Calculated properties

| compound | system | method | remark | result |
|---|---|---|---|---|
| amorphous HfO₂ with no terminating surface groups | tetrakis(tert-butoxo)hafnium adsorbed, 1.19 nm² cell | transition-state theory on optB88-vdW//r2SCAN+rVV10 | not checked against measurements; crowded by its periodic images; one patch of a glass that a learned potential made | Arrhenius parameter E_a of molecular desorption at 250 °C 3.55 eV; log10[k_des,mol (s⁻¹)] at 150 °C -18.5; log10[k_des,mol (s⁻¹)] at 250 °C -10.4; log10[k_des,mol (s⁻¹)] at 350 °C -4.9; log10[k_des,mol (s⁻¹)] at 450 °C -1.0 |
| amorphous Al₂O₃ with no terminating surface groups | HfCl4 adsorbed on a full inhibitor layer of aniline (bound by aniline → C6H6N* + H*; 2.7 per nm²), 1.11 nm² cell | transition-state theory on r2SCAN+rVV10 | not checked against measurements; one patch of a glass that a learned potential made; with estimated vibrations | Arrhenius parameter E_a of molecular desorption at 250 °C 1.18 eV; log10 of the pre-exponential factor for molecular desorption in s⁻¹ at 250 °C 18.6; log10[k_des,mol (s⁻¹)] at 150 °C 4.6; log10[k_des,mol (s⁻¹)] at 250 °C 7.3; log10[k_des,mol (s⁻¹)] at 350 °C 9.1 |
| clean TiN(100) surface | MoCl5 adsorbed on a full inhibitor layer of trichloro(propyl)silane (bound by Si(nPr)Cl3 → SiC3H7Cl2* + Cl*; 1.7 per nm²), 1.78 nm² cell | transition-state theory on optB88-vdW//r2SCAN+rVV10 | not checked against measurements; with estimated vibrations | Arrhenius parameter E_a of molecular desorption at 400 °C 2.92 eV; log10[k_des,mol (s⁻¹)] at 250 °C -8.9; log10[k_des,mol (s⁻¹)] at 400 °C -2.6; log10[k_des,mol (s⁻¹)] at 550 °C 1.4 |
| clean W(110) surface | MoCl5 adsorbed on a full inhibitor layer of acetone (bound by acetone → C3H5O* + ½ H2; 4.7 per nm²), less one molecule per cell,, 1.48 nm² cell | transition-state theory on rev-vdW-DF2//r2SCAN+rVV10 | not checked against measurements; the inhibitors move aside, over an unknown barrier; with estimated vibrations | Arrhenius parameter E_a of molecular desorption at 400 °C 2.48 eV; log10[k_des,mol (s⁻¹)] at 250 °C -5.3; log10[k_des,mol (s⁻¹)] at 400 °C 0.1; log10[k_des,mol (s⁻¹)] at 550 °C 3.5 |
| amorphous WO3 with 4.1 OH per nm² (a model of tungsten's native oxide), carrying the product of O-H* + Ru(EtCp)(dmpd) → O-Ru(EtCp)* + Hdmpd | H2 adsorbed, 1.46 nm² cell | transition-state theory on rev-vdW-DF2//r2SCAN+rVV10 | not checked against measurements; one patch of a glass that a learned potential made; the precursor's own reaction is doubtful | Arrhenius parameter E_a of molecular desorption at 250 °C 0.27 eV; log10[k_des,mol (s⁻¹)] at 150 °C 12.2; log10[k_des,mol (s⁻¹)] at 250 °C 12.8 |
| O-precovered Ru(0001) (θ = 0.25 ML, hcp hollows, 2×2 structure) | tetrakis(dimethylamido)hafnium adsorbed on a full inhibitor layer of aniline (bound by aniline → C6H6N* + ½ H2; 4.0 per nm²), less one molecule per cell,, 1.76 nm² cell | transition-state theory on r2SCAN+rVV10 | not checked against measurements; with estimated vibrations | Arrhenius parameter E_a of molecular desorption at 250 °C 1.07 eV; log10 of the pre-exponential factor for molecular desorption in s⁻¹ at 250 °C 19.1; log10[k_des,mol (s⁻¹)] at 150 °C 6.3; log10[k_des,mol (s⁻¹)] at 250 °C 8.8; log10[k_des,mol (s⁻¹)] at 350 °C 10.4 |
| model SiOCH: methylated a-SiO₂, 2.8 Si-CH₃ nm⁻², 1.4 OH nm⁻² | bis(hexafluoroacetylacetonato)copper adsorbed on a full inhibitor layer of (dimethylamino)trimethylsilane (bound by SiMe3(NMe2) + H* → SiC3H9* + C2H7N; 0.7 per nm²), 1.45 nm² cell | transition-state theory on rev-vdW-DF2//r2SCAN+rVV10 | not checked against measurements; crowded by its periodic images; one patch of a glass that a learned potential made; the slab may have a lower form; with estimated vibrations | Arrhenius parameter E_a of molecular desorption at 250 °C 0.66 eV; log10[k_des,mol (s⁻¹)] at 150 °C 10.7; log10[k_des,mol (s⁻¹)] at 250 °C 12.2 |
| W-terminated WC(0001), bare | Mo(CO)6 adsorbed, 0.88 nm² cell | transition-state theory on optB88-vdW//r2SCAN+rVV10 | not checked against measurements | Arrhenius parameter E_a of molecular desorption at 250 °C 4.45 eV; log10[k_des,mol (s⁻¹)] at 150 °C -31.9; log10[k_des,mol (s⁻¹)] at 250 °C -21.8; log10[k_des,mol (s⁻¹)] at 350 °C -14.9; log10[k_des,mol (s⁻¹)] at 450 °C -10.0 |